Calculated properties

With PBE, we obtain for trigonal Ho2O2Se in P-3m1 (remark: 4f moments left out) a net magnetic moment of 0.0 μB per atom.

With r2SCAN+rVV10, we obtain for N2O4 in P21/c a net magnetic moment of 0.0 μB per atom.